We ran rev-vdW-DF2 on CF3 adsorbed on the Pt (111) facet (remark: this method missed its lab check) and found that its formation energy (against HF(g), CH4(g) and H2(g)) is 2.01 eV. When dissociation of adsorbed CHCHCHCH into CHCHCHC* and H* on Si-terminated t-MoSi2(112) (tetragonal) is calculated with optB88-vdW//rev-vdW-DF2 (remark: not checked against measurements), the reaction energy (each species adsorbed separately) is -0.36 eV. When interstitial N paired with Si substituting for Cu in copper [Fm-3m] (3.30 Å pair in a 108-site cell, 3 host atoms common to both first shells, N–Cu coordination number 6) is calculated with r²SCAN, the shortest N-Cu distance is 1.90 Å. We ran r²SCAN+rVV10 on the etch step CCl4(g) → CCl3 (near the surface, with no covalent bond to it) + Cl (on 1 Si), where the CCl3 is held as a cation (CCl4 breaking its C-Cl bond) on clean β-Si3N4(0001) surface (periodic slab with a lateral area of 1.50 nm²) (remark: the surface is metastable, as it has a lower form) and found that its zero-point correction to the adsorption energy before reaction is 0.02 eV and its zero-point correction to the reaction energy (from the separated reactants to the product) is 0.01 eV. We ran r²SCAN on a Zn atom (neighbours O at 1.99, 2.02 and 2.16 Å; H at 1.72 and 1.96 Å; nearest metal In at 2.87 Å; 1.72 Å from the defect) at an O vacancy holding two H (charge 0; as two H on metals; the missing O was bonded to 3 In and 1 Zn; nearest metals In at 1.8 Å, Zn at 2.0 Å, In at 2.2 Å, In at 2.6 Å and Ga at 3.5 Å) in amorphous InGaZnO4 (remark: such values missed their lab check; a learned potential made the glass; includes a lasting rearrangement of the glass) and found that its quadrupole coupling C_Q of ⁶⁷Zn is 33.9 MHz and its field-gradient asymmetry η is 0.55. When a Cl atom (in ClMo; bonded to Mo, and to 2 W of the surface) of the adsorbed product of the step MoCl3* → MoCl2* + Cl* (earlier: MoCl5 dissociates at its bond to Cl, then the fragment gives Cl to the face) on bare W(110) slab (surface coverage 0.88 nm⁻²) is calculated with RPBE ΔSCF on r²SCAN+rVV10 geometries (remark: its lab check passed, but had no case like this; one Cl had left the Mo atom beforehand, which the equation doesn't show; the product may have lower forms), the core-level Cl 2p3/2 binding energy (from the Fermi level, calibrated to one measured line) is 198.85 eV. When a Mg-on-Si substitution next to a N-on-O substitution in α-quartz silicon dioxide (charge -1, spin 1, about C1 symmetry, nucleus: Mg with 3 O at 1.84 to 1.86 Å and 1 N at 2.12 Å, part of the defect, 2.12 Å from the atom with the most spin) is calculated with DD-PBE0 on HSE06 geometries, the quadrupole coupling eQVzz/h of ²⁵Mg is 22.2 MHz and the net spin on the atom (in its Voronoi cell) is 0.003 electrons. We ran transition-state theory on PBE0-D3(BJ)//ωB97M-V on the gas-phase reaction BiH2(vinyl) → BiH3 + C2H2 (remark: not checked against measurements; a lower saddle may have been missed) and found that its log10 of the high-pressure rate constant in s⁻¹ (200 °C) is -16.8, its log10 of the high-pressure rate constant in s⁻¹ (300 °C) is -11.4 and its log10 of the high-pressure rate constant in s⁻¹ (400 °C) is -7.6. We ran HSE06 (partly with r²SCAN force constants) + T-matrix and Boltzmann transport on a Ta-on-Al substitution in α-aluminum oxide [R-3c] (defect charge +2, concentration 1e20 cm⁻³, carrier-phonon scattering not included) (remark: the same calculation in r2SCAN missed its lab check on dopants that give free carriers; the defect's scattering is probably a little low; may not be converged in the phonon mesh) and found that its lattice thermal conductivity at 300 K (perpendicular to c) is 24.0 W/(m K) and its lattice thermal conductivity at 300 K (along c) is 24.9 W/(m K). When Si–O bond cleavage in Si(OH)3-OSi(OH)3 (SiO2 cluster model) by HF with acetic acid in aqueous solution (associative mechanism, 3 additional explicit waters, preformed etchant complex at 1 mol/L) is calculated with ωB97M-V/C-PCM//B3LYP-D4 (remark: this method missed its lab check; the change with temperature is unreliable), the log10 of the Eyring rate per bond in s⁻¹ (80 °C, 1 mol/L of preassociated etchant) is 2.3. We ran DD-r²SCAN on a Sb-vacancy complex in silicon (net spin moment: 1 μB for charge 0, 0 μB for charge -1, metastable defect configuration for charge 0) (remark: the spin is unsure; may be a broken-symmetry spin state; it has rearranged away from the named sites; a lower electronic state was found; such values missed their lab check) and found that its vertical photoionization energy (electron release from charge -1) is 0.59 eV and its vertical emission energy if radiative (hole capture at charge -1) is 0.55 eV. We ran ωB97M-V//PBE0-D3(BJ) on the gas-phase reaction AlCl2(NHiPr) → AlHCl2 + HN=CMe2 (remark: not checked against measurements; the saddle lies below the separated products) and found that its activation enthalpy at 298 K (one step) is 127.8 kJ/mol, its Gibbs energy of activation at 298 K and 1 bar (one step) is 130 kJ/mol, its Gibbs energy of activation at 500 K and 1 bar (one step) is 131 kJ/mol and its Gibbs energy of activation at 700 K and 1 bar (one step) is 131 kJ/mol. We ran rev-vdW-DF2 on Mo(CH2CHCH2) adsorbed on the Mo (110) facet and found that its net Bader charge on the adsorbate is -0.96 e, its work function change on adsorption (one adsorbate per 1.12 nm²) is -0.76 eV and its highest harmonic wavenumber of the adsorbate is 2949 cm-1. We ran r²SCAN+rVV10 on one Ar atom in glassy Al3O3N (lowest-energy interstitial site of one cell, centre 2.14 Å from the nearest pristine host atom, shortest contact with the host Ar···Al 2.49 Å) (remark: not checked against measurements; a learned potential made the glass; bonds of the glass change) and found that its solution energy (from the free gas, negative if bound) is 2.26 eV and its zero-point correction to the solution energy is 0.04 eV. We ran ωB97X-D3(BJ) on gaseous LaF2⁻ (singlet, anion of: lanthanum difluoride) (remark: the ion may have a lower form) and found that its Hirshfeld charge on the La atom is -0.16 e and its Hirshfeld charge on each F atom is -0.42 e. We ran transition-state theory on ωB97M(2)//PBE0-D3(BJ) on the gas-phase reaction HfCp2(OtBu)2 → HfCp2(OH)(OtBu) + Me2C=CH2 (remark: not checked against measurements) and found that its log10 of the high-pressure rate constant in s⁻¹ (200 °C) is -14.6, its log10 of the high-pressure rate constant in s⁻¹ (300 °C) is -9.7 and its log10 of the high-pressure rate constant in s⁻¹ (400 °C) is -6.2.